Calculated properties

- CdHgBe2S4 in I-42m: MACE-MPA-0 (machine-learned potential) shear modulus (Hill average) 28.83 GPa, Young's modulus (Hill average) 75.12 GPa, elastic constant C11 84.64 GPa, elastic constant C12 47.63 GPa, elastic constant C13 51.53 GPa, elastic constant C33 105.0 GPa